DFT results

## CuAlS2 (space group Pna21)
DFT-HSE06 results
formation energy: -1.0 eV/atom

## NaAg$_7$Ta$_8$O$_{24}$ (space group R3, #146)
DFT-r2SCAN results
formation energy: -2.3 eV/atom

## CdSc2O4 (space group Fd-3m)
DFT-r2SCAN results
formation energy: -3.1 eV/atom

## In$_2$P$_3$N$_7$ (space group P$\bar{4}$2$_1$m, #113)
DFT-r2SCAN results
formation energy: -0.4 eV/atom